Calculations on the GaSb (110) (F-43m)/CdSnAs2 (110) (I-42d) interface with r2SCAN+rVV10 (remark: not checked against measurements) yield a band offset VBM(film) − VBM(substrate) of 0.56 eV and a band offset CBM(film) − CBM(substrate) of 0.85 eV.
With r2SCAN+rVV10 with HSE06 band edges, we obtain for the CaCd2Sb2 (0001) (P-3m1)/HfS2 (0001) (P-3m1) interface a band offset VBM(film) − VBM(substrate) of 1.88 eV and a band offset CBM(film) − CBM(substrate) of 0.62 eV.
Calculations on the Ge (110) (Fd-3m)/Ga2AsP (100) (P-4m2) [zincblende (110)] interface with HSE06 hybrid DFT (remark: not checked against measurements) yield a band offset VBM(film) − VBM(substrate) of 0.79 eV and a band offset CBM(film) − CBM(substrate) of -0.27 eV.
Calculations on the AlAs (110) (F-43m)/AgInS2 (110) (I-42d) interface with r2SCAN+rVV10 (remark: not checked against measurements) yield a band offset VBM(film) − VBM(substrate) of 0.30 eV and a band offset CBM(film) − CBM(substrate) of 1.18 eV.
With r2SCAN+rVV10 with HSE06 band edges, we obtain for Fm-3m CaS(100) on Pm-3m UO3(100) a band offset VBM(film) − VBM(substrate) of 0.51 eV and a band offset CBM(film) − CBM(substrate) of 1.57 eV.
Calculations on Pbcn CaB2O4(101) on Pnma BiF3(010) with r2SCAN+rVV10 with HSE06 band edges yield a band offset VBM(film) − VBM(substrate) of 0.58 eV.
Calculations on the Sc2S3 (001) (Fddd)/InGaAs2 (100) (P-4m2) [zincblende (110)] interface with r2SCAN+rVV10 with HSE06 band edges yield a band offset VBM(film) − VBM(substrate) of -1.22 eV and a band offset CBM(film) − CBM(substrate) of 0.15 eV.
With r2SCAN+rVV10 with HSE06 band edges, we obtain for R-3c LaAlO3(10-14) on Fd-3m Si(110) a band offset VBM(film) − VBM(substrate) of -4.40 eV and a band offset CBM(film) − CBM(substrate) of -0.27 eV. In the lab, the interface of LaAlO3 with Si shows a conduction band offset of 2.4 eV (LaAlO3's edge is the higher). In the lab, the interface of Si with LaAlO3 shows a valence band offset of 3.2 eV (in size, film, XPS).
Calculations on the BeO (10-10) (P63mc)/RhF3 (11-20) (R-3c) interface with r2SCAN+rVV10 with HSE06 band edges yield a band offset VBM(film) − VBM(substrate) of -0.83 eV and a band offset CBM(film) − CBM(substrate) of 5.56 eV.
With r2SCAN+rVV10 with dielectric-dependent hybrid r2SCAN band edges, we obtain for the BeTe (110) (F-43m)/Si (110) (Fd-3m) interface, coincidence cell 3 (remark: this method missed its lab check) a band offset VBM(film) − VBM(substrate) of -0.48 eV and a band offset CBM(film) − CBM(substrate) of 1.13 eV.
With r2SCAN+rVV10 with HSE06 band edges, we obtain for Pnma BaCu2S2(100) on Pnma SrCaGe(001) a band offset VBM(film) − VBM(substrate) of -1.52 eV and a band offset CBM(film) − CBM(substrate) of -0.35 eV.
With r2SCAN+rVV10 with dielectric-dependent hybrid r2SCAN band edges, we obtain for the CdZnTe2 (112) (P-4m2) [zincblende (110)]/CuAlTe2 (110) (I-42d) interface (remark: not checked against measurements) a band offset VBM(film) − VBM(substrate) of -0.31 eV and a band offset CBM(film) − CBM(substrate) of -0.74 eV.